Simulation summary

ZrTiSeTe3 (Pm, #6) / LDA / DOS within ~0.4 eV of EF 0.441 states/eV per atom
intermetallic Fe3Ni (I4/mmm, #139) / r2SCAN / DOS within ~0.4 eV of EF 0.624 states/eV per atom / spin polarization P close to the Fermi level -57.61 % / highest spin moment of any atom 3.041 μB